{"formula": "Ti2Ag2CoCuAl2", "sg": "P-4m2", "case": "on the lattice of Ti2Rh2CoCuAl2", "xc": "GGA-PBEsol", "average nearest-neighbour interatomic distance [Å]": 2.573, "average nearest-neighbor distance at the 8-coordinate Ag site [Å]": 2.588}
{"formula": "In2Al4As3P3", "sg": "P3m1", "case": "+1.5% biaxial strain in the (0001) plane, other dimensions held", "xc": "HSE06 hybrid DFT", "average nearest-neighbour interatomic distance [Å]": 2.439, "shortest As–neighbor distance in the first coordination shell [Å]": 2.454, "longest As–X distance (X = first-shell neighbor) [Å]": 2.652}
{"formula": "Zr2TiS2Se4", "sg": "P3m1, No. 156", "case": "+2% (0001) biaxial strain, out-of-plane dimension fixed", "xc": "r2SCAN+D3(BJ)", "average nearest-neighbour interatomic distance [Å]": 2.619, "shortest S–neighbor distance in the first coordination shell [Å]": 2.580, "longest S–X distance (X = first-shell neighbor) [Å]": 2.581}
{"formula": "Sc3Sn3Si2", "sg": "P-62m, No. 189", "case": "+5.4% [1-100]/[11-20] shear strain", "xc": "r2SCAN meta-GGA", "average nearest-neighbour interatomic distance [Å]": 2.756, "shortest Sc–neighbor distance in the first coordination shell [Å]": 2.842, "longest Sc–X distance (X = first-shell neighbor) [Å]": 3.231}
{"formula": "cubic Laves phase Au2Pb", "case": "-1.5% (001) biaxial strain, out-of-plane dimension fixed", "xc": "r2SCAN meta-GGA", "average nearest-neighbour interatomic distance [Å]": 2.964, "shortest Pb–neighbor distance in the first coordination shell [Å]": 3.290, "longest Pb–X distance (X = first-shell neighbor) [Å]": 3.449}
{"formula": "TaMoNiAl", "sg": "F-43m, No. 216", "case": "uniaxial ε_[001] = +1.5%, ε⊥ = 0", "xc": "r2SCAN meta-GGA", "average nearest-neighbour interatomic distance [Å]": 2.685, "shortest Mo–neighbor distance in the first coordination shell [Å]": 2.685, "longest Mo–X distance (X = first-shell neighbor) [Å]": 2.685}
{"formula": "TiNbMn2", "sg": "P4/mmm, No. 123", "case": "keeping the HfNbMn2 lattice", "xc": "GGA-PBEsol", "average nearest-neighbour interatomic distance [Å]": 2.657, "average nearest-neighbor distance at the 8-coordinate Ti site [Å]": 2.657}
{"formula": "Co3Si", "sg": "Fm-3m", "case": "on the lattice of Ru3Si", "xc": "GGA-PBEsol", "average nearest-neighbour interatomic distance [Å]": 2.582, "average nearest-neighbor distance at the 8-coordinate Co site [Å]": 2.582}
{"formula": "Hf2SnGeO8", "sg": "I-4m2, No. 119", "case": "+2.25% [110]/[001] shear strain", "xc": "r2SCAN meta-GGA", "average nearest-neighbour interatomic distance [Å]": 1.882, "shortest Ge–neighbor distance in the first coordination shell [Å]": 1.754, "longest Ge–X distance (X = first-shell neighbor) [Å]": 1.764}
{"formula": "magnesium metagermanate ilmenite", "case": "uniaxial ε_[1-100] = -1.5%, ε⊥ = 0", "xc": "HSE06 hybrid DFT", "average nearest-neighbour interatomic distance [Å]": 1.879, "shortest O–neighbor distance in the first coordination shell [Å]": 1.846, "longest O–X distance (X = first-shell neighbor) [Å]": 2.172}
{"formula": "CuGa4AlTe8", "sg": "P-42m, No. 111", "case": "uniaxial ε_[001] = +3%, ε⊥ = 0", "xc": "HSE06 hybrid DFT", "average nearest-neighbour interatomic distance [Å]": 2.628, "shortest Al–neighbor distance in the first coordination shell [Å]": 2.650, "longest Al–X distance (X = first-shell neighbor) [Å]": 2.650}
{"formula": "Cu3GeTe2", "sg": "P63/mmc", "case": "on the lattice of Ni3GeTe2", "xc": "r2SCAN+rVV10", "average nearest-neighbour interatomic distance [Å]": 2.503, "average distance from the Cu site to its first coordination shell [Å]": 2.613}
{"formula": "VPdAu", "sg": "Pmmm, No. 47", "case": "uniaxial ε_[001] = +2%, ε⊥ = 0", "xc": "r2SCAN meta-GGA", "average nearest-neighbour interatomic distance [Å]": 2.736, "shortest Pd–neighbor distance in the first coordination shell [Å]": 2.700, "longest Pd–X distance (X = first-shell neighbor) [Å]": 2.907}
{"formula": "CuNiO2", "sg": "C2/m, No. 12", "case": "spin spiral, turn angle 120°", "xc": "GGA-PBEsol", "average nearest-neighbour interatomic distance [Å]": 1.974}
{"formula": "InFeB2O6", "sg": "R-3", "case": "spins up-up-down", "xc": "GGA-PBEsol", "average nearest-neighbour interatomic distance [Å]": 1.526}
{"formula": "Cu8In2SnPbSb4", "sg": "Cmmm, No. 65", "case": "keeping the Au8In2SnPbSb4 lattice", "xc": "r2SCAN meta-GGA", "average nearest-neighbour interatomic distance [Å]": 2.803, "average nearest-neighbor distance at the 6-coordinate Cu site [Å]": 2.861}
{"formula": "TaNiCo4", "sg": "F-43m, No. 216", "case": "keeping the TaIrCo4 lattice", "xc": "GGA-PBEsol", "average nearest-neighbour interatomic distance [Å]": 2.457, "average nearest-neighbor distance at the 16-coordinate Ni site [Å]": 2.765}
{"formula": "tetradymite-type Bi2Te2Se", "sg": "R-3m, No. 166", "case": "uniaxial ε_[1-100] = +1.5%, ε⊥ = 0", "xc": "HSE06+D3", "average nearest-neighbour interatomic distance [Å]": 3.045, "shortest Se–neighbor distance in the first coordination shell [Å]": 3.094, "longest Se–X distance (X = first-shell neighbor) [Å]": 3.105}
{"formula": "Zn8SeTe7", "sg": "Pmm2, No. 25", "case": "+3.6% [100]/[001] shear strain", "xc": "r2SCAN meta-GGA", "average nearest-neighbour interatomic distance [Å]": 2.592, "shortest Zn–neighbor distance in the first coordination shell [Å]": 2.493, "longest Zn–X distance (X = first-shell neighbor) [Å]": 2.668}
{"formula": "LaCuV2O7Cl", "sg": "P4/mmm, No. 123", "case": "keeping the LaCuTa2O7Cl lattice", "xc": "r2SCAN meta-GGA", "average nearest-neighbour interatomic distance [Å]": 2.014, "average nearest-neighbor distance at the 6-coordinate V site [Å]": 1.961}
{"formula": "BaB2F8", "sg": "P-3m1, No. 164", "case": "keeping the SrB2F8 lattice", "xc": "r2SCAN+rVV10", "average nearest-neighbour interatomic distance [Å]": 1.501, "average nearest-neighbor distance at the 6-coordinate Ba site [Å]": 2.539}
{"formula": "Mn2Au3", "sg": "I4/mmm, No. 139", "case": "+3% (001) biaxial strain, out-of-plane dimension fixed", "xc": "GGA-PBEsol", "average nearest-neighbour interatomic distance [Å]": 2.770, "shortest Mn–neighbor distance in the first coordination shell [Å]": 2.753, "longest Mn–X distance (X = first-shell neighbor) [Å]": 3.412}
{"formula": "Ca4La4Sb3As", "sg": "Amm2", "case": "on the lattice of Ba4La4Sb3As", "xc": "GGA-PBEsol", "average nearest-neighbour interatomic distance [Å]": 3.356, "average distance from the Ca site to its first coordination shell [Å]": 3.780}
{"formula": "B2NSb", "case": "atomically thin sheet, biaxial strain ε∥ = +1.5%", "xc": "r2SCAN meta-GGA", "average nearest-neighbour interatomic distance [Å]": 1.660, "thickness excluding van der Waals radii [Å]": 2.707, "shortest N–neighbor distance in the first coordination shell [Å]": 1.469, "longest N–X distance (X = first-shell neighbor) [Å]": 1.476}